Simulation summary

- MoPd8 (I4/mmm): MACE-MPA-0 (machine-learned potential) volume 15.4 Å³ per atom
- Mg2Ag3In (Cmmm), neutral C interstitial, 36-atom cell: DFT (r2SCAN) largest shift of a host atom 0.617 Å
- ErAuSn (P63mc): DFT-PBEsol net magnetic moment 0.87 μB per atom
- tetragonal YRhBi2 (P4/nmm, No. 129): DFT (LDA) density of states within about 0.4 eV of the Fermi level 0.674 states/eV per atom
- orthorhombic HfIrGe (100) (Pnma, No. 62), slab thickness = 9.7 Å: DFT-PBEsol work function 3.32 eV
- monoclinic La3AgO6 (110) (P2/m, No. 10), slab thickness = 6.4 Å: hybrid DFT (HSE06) ionization potential 6.28 eV
- tetragonal La2Ni2GeSi (P4mm, No. 99), In atom occupying a Si lattice site (In_{Si}), 1 out of 4: DFT-PBEsol density of states within about 0.4 eV of the Fermi level 0.834 states/eV per atom
- orthorhombic Nb2Mo5W (Immm, No. 71): OFR2 volume 16.0 Å³ per atom
- orthorhombic Cd3ZnTe4 (110) (Pmc21, No. 26), slab thickness = 8.6 Å: r2SCAN+rVV10 calculated smallest direct gap 1.917 eV
- monoclinic TiMo2S5Se (Cm, No. 8): DFT (r2SCAN) (remark: doubtful: it includes the strain energy of another functional's geometry) formation energy -1.03 eV per atom
- D019 Fe3Ga, Ag atom occupying a Fe lattice site (Ag_{Fe}), 5.56% Ag doping: DFT-PBEsol lattice constant a 5.129 Å, lattice constant c 4.156 Å, mean distance from the doped site to its 12 nearest neighbours 2.614 Å, change in volume per atom 2.588 %
- tetragonal CaPtIn5 (P4/mmm, No. 123), Ge atom occupying an In lattice site (Ge_{In}) (11-fold site), 1 out of 20: rev-vdW-DF2 density of states within about 0.4 eV of the Fermi level 0.372 states/eV per atom
- rhombohedral barium aluminum tantalate (Ba2AlTaO6) (R-3m, No. 166), Cd atom occupying an Al lattice site (Cd_{Al}) (site 1 of 2), 1 out of 4: HISS (remark: doubtful: the run may have ended in a false, metastable or unconverged electronic or spin state) calculated widest gap near the Fermi level 4.854 eV, calculated gap between filled and empty levels 0.000 eV, largest spin moment on one atom 0.366 μB
- trigonal Ga2AlP2As (P3m1, No. 156), neutral missing Al atom (V_{Al}) (next to 1 As and 3 P), cell size N_atoms = 36: rSCAN (remark: doubtful: the moment doesn't fit the electron count, so bands are partly filled on this k-mesh) net spin moment of the cell 2.124 μB, largest spin moment on one atom 0.227 μB
- tetragonal ZrTi2V2N5 (I4/mmm, No. 139): optB88-vdW (remark: doubtful: it includes the strain energy of another functional's geometry) formation energy -1.66 eV per atom
- LaZr2Ga2 (I4/mmm), neutral Ga-on-La antisite, 25-atom cell: DFT (r2SCAN) mean outward shift of the defect site's first shell of neighbours 0.084 Å, largest shift of a host atom 0.093 Å
- orthorhombic LaPdGa2Si (100) (Imm2, No. 44), slab thickness = 12.5 Å: TASK density of states within about 0.2 eV of the Fermi level 0.316 states/eV per atom
- cubic Sc6SnGeN (F-43m, No. 216): PET-MAD-S 1.6 (machine-learned potential) shear modulus (Hill average) 33.90 GPa, Young's modulus (Hill average) 89.52 GPa, highest zone-centre vibration of the computed cell 479.1 cm⁻¹, energy of mixing from Sc6Sn2N and Sc6Ge2N in the Fm-3m structure 7.793 meV/atom, Poisson's ratio (Hill average) 0.320, longitudinal speed of sound in a polycrystal 5.297 km/s
- triclinic Pt7Cu4 (010) (P-1, No. 2), slab thickness = 9.2 Å: DFT (r2SCAN) mean distance to the nearest neighbour 2.590 Å, distance between the film's outermost nuclei 8.237 Å, shortest distance between two atoms 2.485 Å
- monoclinic KNaTl2O2 (010) (Cm, No. 8), slab thickness = 5.3 Å: hybrid DFT (HSE06) calculated smallest direct gap 1.506 eV
- monoclinic magnesium pyrovanadate (Mg2V2O7) (C2/m, No. 12): hybrid DFT (HSE06) lattice constant a 6.435 Å, lattice constant b 8.593 Å, lattice constant c 4.923 Å, density 3.287 g/cm³, mean distance to the nearest neighbour 1.762 Å, β of the conventional cell 103.1 ° [measured: Mg2V2O7 (triclinic, P-1): density 3.26 g/cm³ (from X-ray cell)]
- AuAsTe, (010)-oriented film, ca. 8 Å thick, in the ordered crystal's own setting: hybrid DFT (HSE06) work function 4.57 eV
- trigonal Cs2FeF6 (11-20) (P-3m1, No. 164), slab thickness = 6.1 Å: DFT (r2SCAN) largest spin moment on one atom 3.245 μB
- monoclinic InGa3Se4Te2 (Cm, No. 8): PET-OMat-S (machine-learned potential) formation energy -0.46 eV per atom